crystal; symmetry; system; functional; result
Sc3ZnGa3Ge2; P-62m; -; DFT (PBEsol); "C33 158.8 GPa; C44 49.66 GPa; ν (Hill average) 0.285; polycrystalline longitudinal elastic wave velocity vl 5.063 km/s; vt (polycrystal) 2.774 km/s; Debye temperature from elastic wave velocities 356.8 K"
ordered Ba0.5Sr0.5Mg2; F-43m; neutral Sr interstitial, supercell of 24 atoms; DFT (r2SCAN); maximum host-atom displacement 1.446 Å